Relaxed structures from a DFT study of the aqueous cleavage of the Zn-O bond of Zn(OH)(H2O)2-OZn(OH)(H2O)2 (a cluster model of an oxide of In, Ga, Zn or Sn, such as IGZO or ITO) by H2PO4⁻; 3 further explicit waters

They can include metastable forms and fragments. Learned potentials proposed many of the starting structures.

An intermediate (18 H, 14 O, 1 P and 2 Zn atoms, charge -1, singlet), relaxed in B3LYP-D4 in a continuum of water:
35
pbc="F F F"
O 2.653 0.283 1.679
Zn 2.758 0.64 -0.343
O 1.973 2.548 -0.4
O 4.618 0.576 -0.807
O 1.403 -0.352 -1.338
Zn -0.556 -0.67 -0.9
O -0.198 -2.776 -0.311
O -1.163 1.249 -1.682
O -2.67 -1.164 -0.786
O -0.513 -0.067 1.045
P -0.568 1.374 1.661
O -1.921 1.576 2.355
O 0.613 1.53 2.638
O -0.412 2.399 0.49
O -0.776 -1.536 -2.957
O -3.862 0.426 1.01
O 1.021 -1.96 1.98
H 1.884 0.831 2.082
H 2.472 3.179 0.14
H 1.014 2.536 -0.02
H -1.706 -1.538 -3.235
H 4.728 0.581 -1.768
H 0.317 -2.725 0.53
H -0.943 1.814 -0.867
H -2.125 1.299 -1.787
H -3.129 -0.58 -0.116
H 0.387 -1.204 1.774
H -2.787 -2.07 -0.461
H -0.318 -0.995 -3.62
H 1.787 -1.081 -1.843
H -4.367 1.133 0.584
H 0.384 -3.22 -0.947
H -3.132 0.895 1.53
H 2.353 -0.64 1.833
H 0.778 -2.289 2.858

An intermediate (18 H, 14 O, 1 P and 2 Zn atoms, charge -1, singlet), relaxed in B3LYP-D4 in a continuum of water:
35
pbc="F F F"
O -2.9 0.585 -0.041
Zn -1.814 -0.39 -1.322
O -0.864 0.923 -2.537
O -2.182 -2.129 -2.054
O -0.144 -0.86 -0.064
Zn 0.002 0.44 1.61
O 0.756 -0.202 3.417
O -1.921 -0.197 2.227
O -0.953 2.154 0.87
O 1.773 1.164 0.998
P 2.027 1.377 -0.544
O 1.946 -0.044 -1.191
O 0.841 2.234 -1.078
O 3.372 2.034 -0.775
O -0.83 -3.438 -0.19
O 1.162 -0.463 -3.679
O 3.253 0.7 3.116
H -3.83 0.695 -0.279
H -0.22 1.478 -1.973
H -0.251 0.426 -3.136
H -1.39 -3.084 -0.948
H -3.133 -2.311 -2.081
H 1.694 0.12 3.527
H -1.974 -1.157 2.36
H -2.485 0.009 1.412
H -0.341 2.341 0.096
H -1.799 1.817 0.473
H 0.742 -0.652 -0.588
H -0.179 -4.027 -0.599
H -0.223 -1.846 0.057
H 1.564 -0.288 -2.776
H 0.263 0.067 4.208
H 1.712 0.029 -4.307
H 2.851 0.96 2.237
H 3.474 1.534 3.557

An intermediate (18 H, 14 O, 1 P and 2 Zn atoms, charge -1, singlet), relaxed in B3LYP-D4 in a continuum of water:
35
pbc="F F F"
O -3.07 -0.237 -0.695
Zn -1.886 -1.291 -1.822
O -1 -0.028 -3.179
O -2.238 -2.955 -2.686
O -0.265 -1.345 -0.505
Zn -0.186 0.352 1.128
O -1.297 1.67 -0.156
O -2.084 -0.416 1.697
O 0.828 -1.168 2.236
O 1.509 1.102 0.313
P 1.84 0.949 -1.216
O 1.906 -0.59 -1.494
O 0.637 1.535 -2.012
O 3.146 1.644 -1.546
O -0.154 1.661 2.817
O 2.872 -1.886 0.652
O 1.816 3.219 1.836
H -4.003 -0.237 -0.948
H -0.297 0.588 -2.742
H -0.547 -0.495 -3.897
H 0.533 2.354 2.626
H -2.969 -3.416 -2.251
H -0.663 1.737 -0.922
H -2.028 -1.333 2.006
H -2.611 -0.441 0.832
H 1.616 -1.476 1.703
H 1.19 -0.83 3.07
H 0.65 -1.135 -0.979
H -0.99 2.138 2.937
H -0.16 -2.194 -0.048
H 2.589 -1.427 -0.19
H -2.074 1.141 -0.479
H 2.895 -2.83 0.434
H 2.663 3.173 2.304
H 1.832 2.468 1.173

An intermediate (18 H, 14 O, 1 P and 2 Zn atoms, charge -1, singlet), relaxed in B3LYP-D4 in a continuum of water:
35
pbc="F F F"
O -3.003 -0.657 -0.226
Zn -1.29 -0.885 -1.083
O -0.785 0.807 -2.131
O -0.948 -2.156 -2.644
O 0.066 -1.184 0.294
Zn -0.068 0.062 1.829
O -0.607 1.925 1.121
O -2.092 -0.561 2.228
O 0.754 -0.151 3.566
O 2.084 0.988 1.143
P 2.378 1.118 -0.466
O 2.345 -0.315 -1.007
O 1.16 1.945 -0.92
O 3.699 1.819 -0.661
O 1.507 -1.448 -3.236
O -3.145 1.958 0.176
O 3.263 -0.58 2.97
H -3.725 -1.218 -0.541
H 0.02 1.261 -1.69
H -0.513 0.607 -3.04
H -0.969 -3.099 -2.414
H -0.001 -1.953 -2.936
H 0.004 2.072 0.347
H -2.568 -0.646 1.343
H -2.598 0.088 2.741
H 0.263 -0.786 4.107
H 2.306 -0.527 3.296
H 0.934 -1.03 -0.144
H 1.537 -0.811 -3.965
H 1.829 -0.948 -2.427
H -3.196 2.426 -0.671
H -1.534 1.971 0.76
H -3.206 0.986 -0.055
H 2.714 0.418 1.657
H 3.386 -1.495 2.677

The products' complex (18 H, 14 O, 1 P and 2 Zn atoms, charge -1, singlet), relaxed in B3LYP-D4 in a continuum of water:
35
pbc="F F F"
O 0.4 2.177 -0.079
Zn 0.958 1.597 -2
O 2.533 0.381 -1.524
O 1.492 3.102 -3.062
O -0.57 0.51 -2.522
Zn -1.638 -0.896 0.582
O -2.811 -0.018 2.207
O -2.336 0.695 -0.65
O -1.316 -2.644 1.791
O 0.032 0.033 1.3
P 1.36 -0.793 1.547
O 1.034 -1.917 2.55
O 2.442 0.153 2.071
O 1.768 -1.412 0.177
O -3.479 -1.906 -0.023
O -0.552 -1.72 -1.078
O 3.933 1.597 0.455
H 1.096 2.689 0.361
H 2.222 -0.361 -0.897
H 3.142 0.905 -0.942
H -3.361 -2.854 -0.194
H 2.381 3.389 -2.811
H -3.409 -0.652 2.635
H -2.237 1.551 -0.206
H -1.707 0.725 -1.447
H -0.376 -2.47 2.155
H 3.676 2.522 0.581
H -1.248 -3.45 1.258
H -3.837 -1.542 -0.849
H -0.82 0.6 -3.452
H 0.372 -1.711 -0.689
H -2.221 0.288 2.915
H -0.536 -0.985 -1.753
H 0.257 1.346 0.499
H 3.357 1.071 1.096

The reactants' complex (18 H, 14 O, 1 P and 2 Zn atoms, charge -1, singlet), relaxed in B3LYP-D4 in a continuum of water:
35
pbc="F F F"
O -3.125 0.171 0.175
Zn -1.516 -0.298 -1.043
O -1.264 1.772 -1.379
O -0.703 -0.573 -2.926
O -0.114 -0.713 0.294
Zn -0.089 0.393 1.957
O 0.631 2.257 1.365
O -1.984 0.56 2.397
O 1.339 -0.121 3.171
O 2.376 -0.095 -0.769
P 2.24 1.162 -1.804
O 1.598 0.537 -3.042
O 1.281 2.175 -1.135
O 3.619 1.737 -2.03
O -2.444 -2.248 -1.227
O -0.905 -3.207 0.778
O 3.406 0.392 1.636
H -3.714 -0.59 0.289
H -0.266 1.961 -1.351
H -1.562 2.045 -2.26
H -0.565 -1.505 -3.153
H 0.225 -0.128 -2.975
H 0.941 2.232 0.398
H -2.724 0.368 1.119
H -2.191 1.4 2.832
H 1.28 -1.061 3.394
H 2.651 0.151 2.269
H 0.77 -0.625 -0.123
H -2 -2.776 -0.511
H -2.251 -2.716 -2.054
H -0.503 -2.294 0.702
H -0.05 2.945 1.4
H -1.332 -3.229 1.647
H 2.813 0.128 0.105
H 4.135 -0.206 1.856
